First-principles data

Compound; Symmetry; Functional; Remark; Electron effective mass [m_0]
AlGaP2; #115; PBEsol+SOC; doubtful; 0.43